Pd2KRb3As2 (Pm) | r²SCAN+rVV10 | mean Bader effective charge Q$_{B}$ of Rb: 0.71 e | mean Bader effective charge Q$_{B}$ of K: 0.75 e | mean Bader effective charge Q$_{B}$ of Pd: -0.46 e | mean Bader effective charge Q$_{B}$ of As: -0.98 e
MnNbHf (Imma) | r²SCAN | total magnetic moment per atom: 0.00 Bohr magnetons per atom
TlNpSn2Cl8 (P-1) | r²SCAN+U | E$_{VBM}$ − E$_{VBM}$(opposite spin): 0.91 eV | fully spin-polarised energy range at the bottom of the conduction band: 0.16 eV
PuMn$_{2}$Ba$_{3}$O$_{9}$ (P$\bar{3}$m1) | r²SCAN+U | density of states at the Fermi energy: 0.027 per eV per atom
KCaCo2Cl8 (P-1) | r²SCAN+U+rVV10 | mean Bader atomic volume of potassium: 23.5 Å^3 | mean Bader atomic volume of calcium: 13.2 Å^3 | mean Bader atomic volume of cobalt: 12.1 Å^3 | mean Bader atomic volume of chlorine: 31.4 Å^3
Ti$_{2}$K$_{3}$Cl$_{9}$ (Cmc2$_{1}$) | r²SCAN+U+rVV10 shifted to the HSE06 gap | calculated absorption onset relative to the band gap: 0.23 eV | optical absorption edge at 10 μm⁻¹ (direct transitions only): 4.69 eV | α at 589 nm (direct transitions only): 0.00 per μm | photovoltaic efficiency limit of a 0.5 μm film from direct optical transitions: 6.3 %
BaRhPdSn2 (P4/nmm) | r²SCAN | intraband plasma frequency: 3.96 eV | root-mean-square Fermi velocity: 5.81 ×10⁵ m/s | bulk resistivity × electron mean free path: 19.3 ×10⁻¹⁶ Ω m² | min. plasma freq.: 2.90 eV | maximum plasma energy ħω_p: 4.39 eV | product of resistivity and electron mean free path along the most favourable axis: 15.3 ×10⁻¹⁶ Ω m²
Ca4Ag3 (R-3m) | r²SCAN | real part of the dielectric constant at a wavelength of 633 nm: -8.9 | ε″(633 nm): 5.0